DFT results

With r²SCAN+rVV10 with HSE06 band edges, we obtain for a WS$_{2}$/SnS$_{2}$ heterobilayer (remark: this method failed a lab check: barrier for holes) a hole barrier from the lower sheet into the upper of -1.52 eV.
Calculations on Au(111)/Ta$_{2}$O$_{5}$(100) (B-type pentoxide type) with r²SCAN+rVV10 with HSE06 band edges yield an electron barrier of 0.842 eV. As measured, Au on Ta2O5 has a Schottky barrier for electrons of 1.6 eV (film, 298 K, gas-anodized oxide, Schottky emission).
With r2SCAN meta-GGA, we obtain for Al$_{2}$O$_{3}$ covered by BaSn (remark: a learned potential made the glass) a work function of the parted electrode of 2.36 eV and a unrelaxed work of separation of 1.57 J/m².
With r²SCAN+rVV10, we obtain for Ru(0001)/ZrO$_{2}$(001) (tetragonal zirconia structure) (remark: this method failed a lab check: a work of adhesion's change between two substrates) a work of separation of 1.66 J/m², a work of adhesion (at most twice the metal's surface energy) of 1.66 J/m² and a contact angle of 119 degrees.
With r²SCAN+rVV10, we obtain for NaBiO$_{3}$(0001) covered by Ni$_{3}$Si(111) a shortest distance across of 1.68 Å and an interface dipole of 1.36 eV.
With r2SCAN meta-GGA, we obtain for ZrO$_{2}$ covered by GaSi (remark: a learned potential made the glass; this method failed a lab check: effective work function on HfO₂) an effective work function of 3.90 eV.
With HSE06 with spin–orbit coupling, we obtain for the interface of In$_{0.125}$Ga$_{0.875}$As with AlAs$_{0.875}$Sb$_{0.125}$, (001) orientation, at the in-plane lattice constant of GaAs an electron barrier from the first layer into the second of 0.197 eV, a hole barrier from the first layer into the second of 0.337 eV, a calculated first layer's gap of 1.09 eV and a calculated second layer's gap of 1.62 eV.
Calculations on tetragonal Mn1 Ni2 (116) (space group I4$_{1}$/amd) with r2SCAN meta-GGA yield a surface energy of 2.1 J/m2.
Calculations on a PtSe$_{2}$/CdPSe$_{3}$ heterobilayer with r²SCAN+rVV10 with HSE06 band edges yield an electron barrier from the lower sheet into the upper of -0.203 eV.
Calculations on BaTe$_{2}$(112) covered by SrF$_{2}$(111), lattice match 2 with r²SCAN+rVV10 yield a work of separation of 0.402 J/m², a shortest distance across of 2.62 Å and an interface dipole of -0.552 eV.
Calculations on tetragonal Ni4 P3 Y1 (space group P4/mmm) with r2SCAN meta-GGA yield a net magnetic moment of 0.0 μB/atom.
With r²SCAN+rVV10, we obtain for Ho(10$\bar{1}$1) covered by NdSb(100) a work of separation of 1.86 J/m², a shortest distance across of 3.05 Å and a contact potential of 0.708 eV.
Calculations on Si(100) covered by TaBO$_{4}$(110) with r²SCAN+rVV10 yield a shortest distance across of 1.74 Å and an interface dipole of 0.238 eV.
With r²SCAN+rVV10, we obtain for Fm-3m Pd(100) on C2/c Lu2SiO5(11-1) a shortest distance across of 2.07 Å and an interface dipole of 1.18 eV.
Calculations on P63/mmc Tb(0001) on P6/mmm ZrB2(0001), fit 2 with r²SCAN+rVV10 yield a work of separation of 5.25 J/m², a shortest distance across of 2.64 Å and a contact potential of -2.84 eV.
Calculations on a zinc-blende BN(110)/MgTi$_{2}$O$_{5}$(001) junction, lattice match 3 with r²SCAN+rVV10 with HSE06 band edges yield a valence offset (film less substrate) of 1.87 eV and a conduction offset (film less substrate) of 3.21 eV.